{"formula": "CaSr₃K₂Rb₂Sb₄", "sg": "Fmm2, No. 42", "xc": "MACE-MPA-0+D3(BJ) (machine-learned potential)", "volume [Å³ per atom]": 40.1}
{"formula": "CaSb₂SnO₆", "sg": "R3, No. 146", "xc": "rMS-RPBEl", "remark": "doubtful", "volume [Å³ per atom]": 17.4}